cubic Al (space group Fm-3m), under uniaxial compression along [100], all other stress components relaxed
functional: DFT-PBEsol
true compressive stress at 11.3% compression: 8.27 GPa
true compressive stress at 12% compression: 8.22 GPa
true compressive stress at 12.5% compression: 7.96 GPa
true compressive stress at 13% compression: 7.54 GPa
true compressive stress at 14% compression: 6.35 GPa